Calculated properties

Within r2SCAN+rVV10, the band of the symmetric Hf-O stretch of OH bonded to two Hf (mixed with the Hf-O stretch of OH bonded to Hf; one mode per cell) at the reacting site before the step O-H* + HfCl4 → O-HfCl3* + HCl on amorphous HfO$_{2}$ surface model (OH coverage = 6.7 nm⁻²) (A$_{cell}$ = 1.2 nm²) (remark: not checked against measurements; one small patch, and a learned potential made the glass; less sure, as it couples to atoms that were held) is found to have an infrared intensity (per cell, field normal to the surface) of 15 km/mol.

Within rev-vdW-DF2, the band of the Si-O stretch of OH bonded to Si (mixed with the bend of OH bonded to Si; motion of the slab's own bonds; the higher in wavenumber of 2 such; one mode per cell) at the reacting site before the step O-H* + Ir(MeCp)(chd) → O-Ir(chd)* + MeCpH (chd = 1,3-cyclohexadiene) on (101)-oriented alpha-cristobalite SiO$_{2}$ with 4.9 Q3 Si-OH surface sites per nm² (A$_{cell}$ = 1.6 nm²) (remark: not checked against measurements) is found to have an infrared intensity (per cell, field normal to the surface) of 7.3 km/mol.

The band of the Pt-O stretch of O bonded to Pt and Ru (mixed with the symmetric Pt-O stretch of O bonded to three Pt; 2 modes per cell) at the reacting site after the step RuO4 → RuO3* + O* on pristine Pt(111) slab (A$_{cell}$ = 1.1 nm²) was studied in rev-vdW-DF2 (remark: not checked against measurements; the product may have lower forms), where its infrared intensity (per cell, field normal to the surface) equals 2.1 km/mol.

Within rev-vdW-DF2, the band of the umbrella of CH3 bonded to Si (one mode per cell) at the reacting site after the step SiH3CH3(g) → SiH2CH3* + H* (at neighbouring atoms of two dimers in one row (bare Ge and bare Ge)) on bare Si(001)-2×1 (A$_{cell}$ = 2.4 nm²) (remark: not checked against measurements; the product may have lower forms) is found to have an infrared intensity (per cell, field normal to the surface) of 2.1 km/mol.

The band of the bend of CH bonded to two C and Rh (mixed with the C-C stretch of CH bonded to two C and Rh; the 3rd highest in wavenumber of 6 such; 2 modes per cell) at the reacting site after the step RuCp2 → Ru(C5H5)* + C5H5* on pristine Rh(111) slab (A$_{cell}$ = 1.0 nm²) was studied in DFT (PBEsol) (remark: not checked against measurements; the product may have lower forms), where its infrared intensity (per cell, field normal to the surface) equals 0.7 km/mol.

The band of the bend of OH bonded to Ga and In (the highest in wavenumber of 4 such; one mode per cell) at the reacting site before the step O-H* + WF6 → O-WF5* + HF on amorphous InGaZnO$_{4}$ surface model (OH coverage = 6.9 nm⁻²) (A$_{cell}$ = 1.2 nm²) was studied in r2SCAN+rVV10 (remark: not checked against measurements; one small patch, and a learned potential made the glass), where its infrared intensity (per cell, field normal to the surface) equals 8.3 km/mol.

The band of the C-H stretch of CH bonded to two C and two Mo (the higher in wavenumber of 2 such; one mode per cell) at the reacting site after the step aniline → NHPh* + H* (aniline dissociates at a bond to H) on pristine Mo(110) slab (A$_{cell}$ = 1.1 nm²) was studied in r2SCAN+rVV10 (remark: not checked against measurements; the product may have lower forms), where its infrared intensity (per cell, field normal to the surface) equals 0.4 km/mol.

The band of the bend of OH bonded to two Al (the higher in wavenumber of 2 such; one mode per cell) at the reacting site after the step O-H* + Ru(EtCp)2 → O-Ru(EtCp)* + EtCpH on hydroxylated α-Al2O3(0001), with 15.3 bridging OH per nm² (1.4 nm² cell) was studied in DFT (PBEsol) (remark: not checked against measurements; the product may have lower forms; less sure, as it couples to atoms that were held; rough, from few k-points), where its infrared intensity (per cell, summed over both in-plane directions) equals 290 km/mol.

The band of the Ge-H stretch of GeH bonded to three Ge (one mode per cell) at the reacting site before the step Ge-H* + Hf(NEtMe)4 → Ge-NEtMe* + HfH(NEtMe)3 on H-passivated Ge(100)-2×1 surface made up of H–Ge–Ge–H dimers (A$_{cell}$ = 1.3 nm²) was studied in rev-vdW-DF2 (remark: not checked against measurements), where its infrared intensity (per cell, field normal to the surface) equals 25 km/mol.

Within r2SCAN+rVV10, the band of the C-C stretch of CH bonded to two C and Ru (mixed with the bend of CH bonded to two C and Ru; the 3rd highest in wavenumber of 4 such; one mode per cell) at the reacting site after the step aniline → NHPh* + H* (aniline dissociates at a bond to H) on bare Ru(0001) (1.0 nm² cell) (remark: not checked against measurements; the product may have lower forms) is found to have an infrared intensity (per cell, field normal to the surface) of 0.0 km/mol.

Within DFT (PBEsol), the band of the C-H stretch of CH3 bonded to N (one mode per cell) at the reacting site before the step N-Hf(NH2)(NEtMe)2* + NH3 → N-Hf(NH2)2(NEtMe)* + HNEtMe (earlier: Hf(NEtMe)4 binds at N-H and loses NEtMe as HNEtMe, then NH3 replaces the grafted group's NEtMe with NH2, releasing HNEtMe) on β-Si3N4(0001) with 6.0 NH2 and 6.0 NH per nm² (1.5 nm² cell) (remark: not checked against measurements; rough, from few k-points) is found to have an infrared intensity (per cell, summed over both in-plane directions) of 24 km/mol.

Within rev-vdW-DF2, the band of the rock of CH3 bonded to Al (mixed with the Al-C stretch of CH3 bonded to Al; 2 modes per cell) at the reacting site before the step Cl* + AlMe2* → AlMe2Cl (earlier: AlMe2Cl monomer dissociates at its bond to Cl) on pristine Ir(111) slab (A$_{cell}$ = 1.0 nm²) (remark: not checked against measurements) is found to have an infrared intensity (per cell, field normal to the surface) of 9.2 km/mol.

The band of the antisymmetric Si-C stretch of CH3 bonded to Si (mixed with the rock of CH3 bonded to Si; the lower in wavenumber of 2 such; one mode per cell) at the reacting site after the step SiMe3(NMe2) → SiMe3* + NMe2* on bare GaN(10$\bar{1}$0) (A$_{cell}$ = 1.0 nm²) was studied in DFT (PBEsol) (remark: not checked against measurements; the product may have lower forms; rough, from few k-points), where its infrared intensity (per cell, summed over both in-plane directions) equals 19 km/mol.

Within DFT (PBEsol), the band of the antisymmetric Si-C stretch of CH3 bonded to Si (mixed with the rock of CH3 bonded to Si; 2 modes per cell) at the reacting site after the step O-H* + SiMe3(NMe2) → O-SiMe3* + HNMe2 on hydroxylated (0001) surface of hexagonal La$_{2}$O$_{3}$ with 10.0 OH groups per square nanometer (A$_{cell}$ = 1.2 nm²) (remark: not checked against measurements; one of several forms of this termination; the product may have lower forms; rough, from few k-points) is found to have an infrared intensity (per cell, summed over both in-plane directions) of 4.4 km/mol.